crystal  system  theory  remark  result
amorphous In-Ga-Zn-O (In:Ga:Zn = 3:2:1)  O atom (bonded to 1 In, 1 Ga and 1 Zn; 3.78 Å from the defect) at interstitial H (charge -1; as H on metal; nearest metals In at 1.8 Å, Ga at 2.5 Å, Zn at 2.7 Å, In at 3.0 Å and Ga at 3.1 Å)  HSE06 on r2SCAN geometries  such values missed their lab check; a learned potential made the glass; usually not the lowest form at this charge; the sign means little, as η is near 1  ¹⁷O C_Q 5.44 MHz
amorphous In-Ga-Zn-O (In:Ga:Zn = 1:4:1)  O atom (bonded to 3 Ga; 3.27 Å from the defect) at interstitial H (charge -1; as a hydroxyl; nearest metals Ga at 2.4 Å, Ga at 2.4 Å, Ga at 2.5 Å, In at 2.6 Å and Ga at 2.8 Å)  DFT (r2SCAN)  such values missed their lab check; a learned potential made the glass; metals trap two of the electrons, and in HSE06 such forms are almost never as stable as charge +1; includes a lasting rearrangement of the glass  ¹⁷O C_Q 6.43 MHz; quadrupolar asymmetry parameter ηQ 0.22
a-InZnO (In:Zn = 2:1)  O atom (bonded to 3 In and 1 Zn; 3.64 Å from the defect) at an O vacancy holding two H (charge 0; as two H on metals; the missing O was bonded to 4 In; nearest metals In at 2.1 Å, In at 2.3 Å, In at 2.4 Å, In at 2.8 Å and Zn at 3.7 Å)  LAK on r2SCAN geometries  such values missed their lab check; a learned potential made the glass  ¹⁷O C_Q 1.23 MHz
amorphous Ga-Zn oxide (Ga:Zn = 1:1)  O atom (bonded to 2 Ga and 1 Zn; 3.64 Å from the defect) at an O vacancy (charge 0; the missing O was bonded to 2 Ga and 1 Zn; nearest metals Ga at 1.5 Å, Ga at 1.7 Å, Ga at 3.5 Å, Ga at 3.6 Å and Zn at 3.6 Å)  DFT (r2SCAN)  such values missed their lab check; a learned potential made the glass; includes a lasting rearrangement of the glass  ¹⁷O C_Q 5.42 MHz; quadrupolar asymmetry parameter ηQ 0.45
amorphous In-Ga-Zn-O (In:Ga:Zn = 3:1:1)  O atom (bonded to 2 In and 1 Zn at 1.89 to 2.09 Å), defect-free, quenched sample 8  r2SCAN with semicore states  such values missed their lab check; a learned potential made the glass  ¹⁷O C_Q 4.51 MHz
amorphous In-Ga-Zn-O (In:Ga:Zn = 1:2:1)  O atom (bonded to 1 In, 1 Ga and 1 Zn; 3.75 Å from the defect) at interstitial H (charge +1; as a hydroxyl; nearest metals Zn at 2.3 Å, In at 2.4 Å, Ga at 2.6 Å, In at 2.6 Å and Ga at 2.8 Å)  LAK on r2SCAN geometries  such values missed their lab check; a learned potential made the glass  ¹⁷O C_Q 5.07 MHz
amorphous In-Ga oxide (In:Ga = 2:1)  O atom (bonded to 3 In and 1 Ga; 3.00 Å from the defect) at an O vacancy (charge 0; the missing O was bonded to 1 In and 2 Ga; nearest metals Ga at 1.5 Å, In at 2.1 Å, Ga at 2.1 Å, In at 3.0 Å and In at 3.5 Å)  HSE06 on r2SCAN geometries  such values missed their lab check; a learned potential made the glass  ¹⁷O C_Q -2.58 MHz
a-InGaO (In:Ga = 1:2)  O atom (bonded to 3 Ga; 2.44 Å from the defect) at an O vacancy with one H 4.3 Å away (charge +1; as H on metal; the missing O was bonded to 1 In and 2 Ga; the metals nearest to the vacant site are Ga at 1.9 Å, In at 2.0 Å, Ga at 2.3 Å, In at 2.9 Å and Ga at 3.5 Å)  LAK on r2SCAN geometries  such values missed their lab check; a learned potential made the glass  ¹⁷O C_Q 3.42 MHz
a-InGaO (In:Ga = 1:1)  O atom (bonded to 2 In and 1 Ga; 2.78 Å from the defect) at an O vacancy holding two H (charge +2; as one H on metal and a hydroxyl; the missing O was bonded to 2 In and 1 Ga; nearest metals Ga at 1.8 Å, In at 2.3 Å, In at 2.9 Å, In at 3.7 Å and Ga at 3.7 Å)  HSE06 on r2SCAN geometries  such values missed their lab check; a learned potential made the glass  ¹⁷O C_Q 6.26 MHz
InGaZnO₄ in the amorphous phase  O atom (bonded to 1 In, 1 Ga and 1 Zn; 3.22 Å from the defect) at an O vacancy with one H 2.2 Å away (charge -1; as H on metal; the missing O was bonded to 1 Ga and 2 Zn; the metals nearest to the vacant site are Zn at 1.6 Å, Ga at 1.7 Å, Zn at 1.7 Å, Zn at 2.7 Å and Zn at 3.3 Å)  DFT (r2SCAN)  such values missed their lab check; a learned potential made the glass; it may ionize in a larger cell; metals trap two of the electrons, and in HSE06 such forms are almost never as stable as charge +1  ¹⁷O C_Q 4.36 MHz; quadrupolar asymmetry parameter ηQ 0.43
a-GaZnO (Ga:Zn = 2:1)  O atom (bonded to 1 Ga and 2 Zn; 3.78 Å from the defect) at interstitial H (charge +1; as a hydroxyl; nearest metals Zn at 2.4 Å, Ga at 2.5 Å, Ga at 2.8 Å, Ga at 2.8 Å and Ga at 2.9 Å)  HSE06 on r2SCAN geometries  such values missed their lab check; a learned potential made the glass; includes a lasting rearrangement of the glass; the sign means little, as η is near 1  ¹⁷O C_Q 4.02 MHz
amorphous In-Ga oxide (In:Ga = 1:5)  O atom (bonded to 3 Ga; 3.69 Å from the defect) at an O vacancy (charge 0; the missing O was bonded to 1 In and 2 Ga; nearest metals Ga at 1.3 Å, Ga at 1.8 Å, In at 2.4 Å, Ga at 3.3 Å and Ga at 3.6 Å)  DFT (r2SCAN)  such values missed their lab check; a learned potential made the glass  ¹⁷O C_Q 5.31 MHz; quadrupolar asymmetry parameter ηQ 0.47
a-GaZnO (Ga:Zn = 1:5)  O atom (bonded to 1 Ga and 2 Zn; to 1 Ga and 3 Zn without the defect; 2.64 Å from the defect) at an O vacancy (charge +2; the missing O was bonded to 1 Ga and 3 Zn; nearest metals Ga at 2.0 Å, Zn at 2.1 Å, Zn at 2.6 Å, Zn at 2.7 Å and Ga at 3.2 Å)  DFT (r2SCAN)  such values missed their lab check; a learned potential made the glass  ¹⁷O C_Q 5.27 MHz; quadrupolar asymmetry parameter ηQ 0.23